{"compound": "Heusler AlRh2Mn", "method": "DFT (r2SCAN)", "density [g/cm³]": 8.810, "mean distance to the nearest neighbour [Å]": 2.602, "lattice constant a [Å]": 6.009, "mean distance from the Rh site to its 8 nearest neighbours [Å]": 2.602, "expt.": "a = 6.022 Å (L2_1 Heusler)"}